First-principles data

When PtS3Se3Sn2 (space group Cm, #8) is calculated with rVV10, the theoretical smallest direct gap is 0.925 eV.
When a (11-20) film of yttrium orthoaluminate (film thickness ~11 Å, plane indexed on the ordered lattice, S replacing the outermost O atoms) is calculated with PBE, the theoretical smallest direct gap is 3.330 eV.
When a (010) slab of Cd3SSeTe (space group Cm, #8) (4.3-Å-thick slab) is calculated with HSE06@PBE, the theoretical smallest direct gap is 2.821 eV.
We ran HSEsol on rock-salt lead(II) telluride (space group Fm-3m, #225) and found that its theoretical smallest direct gap is 1.025 eV. When it is measured, the smallest direct gap is 0.32 eV (rocksalt, 300 K).